Within rev-vdW-DF2, the reaction Al(acac)Cl* → Al(acac)* + Cl* on Al-terminated NiAl(100) (acac: acetylacetonate) (remark: an earlier saddle may be higher) is found to have a Al-Cl distance in the transition state (breaking bond) of 3.40 Å, a magnitude of the transition state's imaginary frequency (rigid slab) of 49 cm-1, a net Bader charge on the adsorbate in the transition state of -2.47 e and a zero-point correction to the forward barrier of 0.01 eV.

Al(C₂H₅)₂Cl* → Al(C₂H₅)₂* + Cl*, Al/Cu-terminated θ-CuAl₂(101) was studied in rev-vdW-DF2, where its Al-Cl distance in the transition state (breaking bond) equals 3.22 Å, its magnitude of the transition state's imaginary frequency (rigid slab) equals 54 cm-1, its net Bader charge on the adsorbate in the transition state equals -0.30 e and its zero-point correction to the forward barrier equals -0.01 eV.

Within rev-vdW-DF2, *Al(CH₃CH(CH₂)CH₃)3Cl → *Al(CH₃CH(CH₂)CH₃)3 + *Cl on RuAl(110) (Al/Ru termination) (remark: the barrier may be too low, as DFT didn't follow the whole path) is found to have a Al-Cl distance in the transition state (breaking bond) of 2.91 Å, a magnitude of the transition state's imaginary frequency (rigid slab) of 100 cm-1, a net Bader charge on the adsorbate in the transition state of -0.58 e and a zero-point correction to the forward barrier of -0.02 eV.

Within rev-vdW-DF2, the reaction AlCpCl* → Al(Cp)* + Cl* on Al-terminated D023-ZrAl3(110) is found to have a Al-Cl distance in the transition state (breaking bond) of 3.18 Å, a magnitude of the transition state's imaginary frequency (rigid slab) of 47 cm-1, a net Bader charge on the adsorbate in the transition state of -0.83 e and a zero-point correction to the forward barrier of 0.00 eV.